First-principles data

- ordered Al0.5In0.25Ga0.25Se0.5S0.5 (No. 1): vdW-DF-C09 (remark: doubtful: it includes the strain energy of another functional's geometry) energy measured from that of the Cm ordering with an unlike-pair fraction of 0% -4.026 meV atom⁻¹